First-principles data

r²SCAN+rVV10 predicts that a neutral Se vacancy (site 3 of 7) in Hf3SnSSe7 (space group P3m1) (36-atom cell, from the pure elements) (remark: doubtful: it includes the strain energy of another functional's geometry) has an E_f of 3.8 eV.
r²SCAN+SOC gives the point defect La_{Pt} (q = 0) (site 2 of 3) in La2Pt4Zn3Al (space group P-4m2, #115) (pure-element reservoirs, 30-atom supercell) (remark: doubtful: it includes the strain energy of another functional's geometry) an E_f of 2.2 eV.
r²SCAN+SOC gives the point defect V_{Ir} (q = 0) (14-fold site) in Ir3RhIn4 (space group I4/mmm, #139) (pure-element reservoirs, 32-atom supercell) (remark: doubtful: it includes the strain energy of another functional's geometry) an E_f of -0.3 eV.
MS-B86bl predicts that the point defect H_{i} (q = 0) in Ba3Au (space group Cmcm, #63) (24-atom supercell, Au-rich conditions) (remark: doubtful: it includes the strain energy of another functional's geometry) has an E_f of -0.7 eV.